DFT results

HSE06 on r²SCAN geometries predicts that an O atom (bonded to 4 In at 2.11 to 2.40 Å) in amorphous In2O3 (defect-free, quenched sample 4) (remark: such values missed their lab check; a learned potential made the glass) has a ¹⁷O C_Q of -2.10 MHz.

DFT-LDA predicts that layer-ordered wurtzite GaN with Sc on 16.7% of cation sites, filling one basal plane after the next adjacent one (homogeneous ferroelectric switching via the layered hexagonal (h-BN-like) state, Ga₄₀Sc₈N₄₈ supercell, zero external stress) has a Ps = ΔP/2 along the c axis of 130.0 μC/cm².